r²SCAN on r²SCAN+rVV10 geometries run on clean Rh(111) surface, surface Rh atom (bonded to 9 Rh, and to N of the adsorbate; 0.1 Å above the adsorbate-free surface's top heavy atom) beside intact adsorbed aniline, θ = 1.01 nm⁻² finished: Bader charge of Rh (ground state) = 0.09 e, Bader charge of Rh (with the core hole, counting its charge) = -0.03 e